{"compound": "amorphous phase of In-Ga-Zn-O with 3:2:1 cation stoichiometry", "system": "O atom (bonded to 4 In; 3.57 Å from the defect) at an O vacancy holding one H (charge +1; as H on metal; the missing O was bonded to 2 In and 2 Ga; nearest metals Ga at 2.1 Å, In at 2.2 Å, In at 2.2 Å, Ga at 2.4 Å and In at 3.5 Å)", "method": "DFT-r2SCAN", "remark": "such values missed their lab check; a learned potential made the glass", "quadrupole coupling C_Q of ¹⁷O [MHz]": 2.85, "field-gradient asymmetry η": 0.66}
{"compound": "monoclinic HfO2", "space_group": "P21/c", "system": "Ru on Hf's site, charge -2, atom: Hf with 7 O at 1.97 to 2.28 Å, 3.9 Å from the defect", "method": "HSE06 ΔSCF on r2SCAN geometries", "remark": "such values missed their lab check, which had only other elements; the frozen core may make Hf's shifts 10 to 20% too large", "core-level Hf 4f binding-energy shift (relative to the perfect crystal) [eV]": -0.71}